Within transition-state theory on optB88-vdW//r2SCAN+rVV10 (no better than guessing on published processes), the initial uptake of Mo(CO)6 with no inhibitor on bare Mo(110) versus α-cristobalite SiO2(101) with 4.9 single silanols per nm² (precursor at 10 Pa) (remark: r2SCAN+rVV10 missed its lab check on sticking probabilities; first steps on ideal surfaces, not a film's selectivity; this approach missed its lab check on selectivity; uptake on Mo(110) may be too high) is found to have a base-10 logarithm of the ratio of the uptake rate on Mo(110) to that on hydroxylated cristobalite at 150 °C of 12.2, a base-10 logarithm of the ratio of the uptake rate on Mo(110) to that on hydroxylated cristobalite at 250 °C of 10.6 and a base-10 logarithm of the ratio of the uptake rate on Mo(110) to that on hydroxylated cristobalite at 350 °C of 9.5.